First-principles data

With BEEF-vdW on rev-vdW-DF2 geometries, we obtain for an ordered monolayer of the thiol C18H38S (R-SH → RS* + H*, R = octadecyl, H* on a surface anion) on bare rutile TiO2(110) (remark: this kind of calculation missed its lab check; sensitive to the slab's thickness; at one density or more, not every molecule is bonded to the surface; at one density or more, protons moved, so the layer isn't quite the equation's product) a most favourable monolayer density in terms of energy per molecule (of 2.61, 3.49 and 5.23) of 2.61 molecules/nm².
With BEEF-vdW on rev-vdW-DF2 geometries, we obtain for an ordered monolayer of the thiol C4H10S (R-SH → RS* + ½ H2, R = butyl) on unmodified nickel (111) (remark: this kind of calculation missed its lab check) a most favourable monolayer density in terms of energy per molecule (of 3.85, 4.81 and 5.5) of 4.81 molecules/nm².
Calculations on an ordered monolayer of the sulfonic acid C8H18O3S (R-SO3H → RSO3* + H*, R = octyl, H* on a surface anion) on bare monoclinic HfO2(-111) with BEEF-vdW on rev-vdW-DF2 geometries (remark: this kind of calculation missed its lab check) yield an optimal packing density in terms of energy per molecule, comparing 2.29 and 4.58 of 2.29 molecules/nm².
With rev-vdW-DF2, we obtain for an ordered monolayer of the thiol C2H6S (R-SH → RS* + H*, R = ethyl, H* on a surface anion) on adsorbate-free monoclinic ZrO2(-111) surface (remark: this kind of calculation missed its lab check; at one density or more, protons moved, so the layer isn't quite the equation's product) an optimal packing density in terms of energy per molecule, comparing 2.25 and 4.51 of 2.25 molecules/nm².